monoclinic PbTi$_{4}$O$_{9}$ (C2) was studied in PBEsol, where its transverse speed of sound in a polycrystal equals 1.957 km/s and its elastic Debye temperature equals 276.9 K.

Within PBEsol, tetragonal Tl$_{4}$CdHgSi$_{2}$Se$_{8}$ (P$\bar{4}$2m) is found to have a transverse speed of sound in a polycrystal of 1.272 km/s and an elastic Debye temperature of 143.1 K.

Within PBEsol, trigonal Co$_{3}$Ru$_{4}$Cu$_{5}$ (P3m1) is found to have a transverse speed of sound in a polycrystal of 3.100 km/s and an elastic Debye temperature of 450.1 K.

triclinic Fe$_{4}$As$_{3}$PSe$_{4}$ (P$\bar{1}$) (P$\bar{1}$ ordering, 50% unlike pairs) was studied in MACE-MPA-0 (machine-learned potential), where its transverse speed of sound in a polycrystal equals 3.728 km/s and its elastic Debye temperature equals 492.0 K.

Within PBEsol, orthorhombic BaPbSn$_{2}$O$_{6}$ (Amm2) is found to have a transverse speed of sound in a polycrystal of 3.062 km/s and an elastic Debye temperature of 421.6 K.

Within PET-MAD-S 1.6 (machine-learned potential), triclinic Mg$_{3}$HgZn$_{2}$S$_{6}$ (P1) (P1 ordering, 50% unlike pairs) is found to have a transverse speed of sound in a polycrystal of 2.451 km/s and an elastic Debye temperature of 291.7 K.

orthorhombic ScZnAlSn (Pmmm) was studied in LDA, where its transverse speed of sound in a polycrystal equals 2.846 km/s and its elastic Debye temperature equals 361.8 K.

tetragonal LiNbIrAl (P$\bar{4}$2m) was studied in PET-OMat-S (machine-learned potential), where its transverse speed of sound in a polycrystal equals 2.988 km/s and its elastic Debye temperature equals 402.4 K.

Within PBEsol, monoclinic CsTaBr$_{6}$ (C2/m) is found to have a transverse speed of sound in a polycrystal of 0.796 km/s and an elastic Debye temperature of 79.58 K.

orthorhombic Hf$_{2}$ZrN (Cmmm) was studied in HSE06, where its transverse speed of sound in a polycrystal equals 2.742 km/s and its elastic Debye temperature equals 348.2 K.

RuPt4Ni3 (I4/mmm) was studied in PBEsol, where its transverse speed of sound in a polycrystal equals 2.622 km/s and its elastic Debye temperature equals 369.8 K.

Within r²SCAN, tetragonal Ga$_{3}$Al$_{2}$As$_{2}$Sb$_{3}$ (I$\bar{4}$m2) is found to have a transverse speed of sound in a polycrystal of 2.756 km/s and an elastic Debye temperature of 305.6 K.

tetragonal Cu$_{3}$FeS$_{4}$ (I$\bar{4}$2m) was studied in PBEsol, where its transverse speed of sound in a polycrystal equals 2.106 km/s and its elastic Debye temperature equals 277.1 K.

trigonal LaPtSbO$_{6}$ (P$\bar{3}$1m) was studied in SevenNet-0 (machine-learned potential), where its transverse speed of sound in a polycrystal equals 2.269 km/s and its elastic Debye temperature equals 311.5 K.

Within r²SCAN, tetragonal Fe$_{13}$CoIr$_{2}$ (P4/mmm) is found to have a transverse speed of sound in a polycrystal of 3.043 km/s and an elastic Debye temperature of 440.6 K.

Within r²SCAN, Cu4MnTe4 (I-42m) is found to have a transverse speed of sound in a polycrystal of 1.800 km/s and an elastic Debye temperature of 210.2 K.

orthorhombic Ag$_{2}$CdSnSSe$_{3}$ (Amm2) was studied in PET-OMAD-S (machine-learned potential), where its transverse speed of sound in a polycrystal equals 1.407 km/s and its elastic Debye temperature equals 159.1 K.

Within PET-OMat-S (machine-learned potential), triclinic Li$_{2}$HgSiSSe$_{3}$ (P1) (P1 ordering, 50% unlike pairs) is found to have a transverse speed of sound in a polycrystal of 1.838 km/s and an elastic Debye temperature of 212.1 K.

tetragonal La$_{2}$FeIr$_{4}$Ga$_{3}$ (P$\bar{4}$m2) was studied in PBEsol (remark: not the ground state), where its transverse speed of sound in a polycrystal equals 1.778 km/s and its elastic Debye temperature equals 227.1 K.

Within r²SCAN, orthorhombic InS is found to have a transverse speed of sound in a polycrystal of 2.010 km/s and an elastic Debye temperature of 227.7 K.

Within PBEsol, orthorhombic NbAg$_{2}$ (Immm) (in the NbPt$_{2}$ lattice) is found to have a transverse speed of sound in a polycrystal of 2.444 km/s and an elastic Debye temperature of 328.6 K.

MgCd2Zn2O5 (I-4m2) was studied in PBEsol, where its transverse speed of sound in a polycrystal equals 2.247 km/s and its elastic Debye temperature equals 317.9 K.

monoclinic Zn$_{2}$HgS$_{2}$Te (Cm) was studied in PBEsol, where its transverse speed of sound in a polycrystal equals 1.996 km/s and its elastic Debye temperature equals 231.5 K.

Within PET-OMat-S (machine-learned potential), triclinic Pd$_{4}$In$_{3}$Sn$_{3}$ (P$\bar{1}$) is found to have a transverse speed of sound in a polycrystal of 1.601 km/s and an elastic Debye temperature of 194.1 K.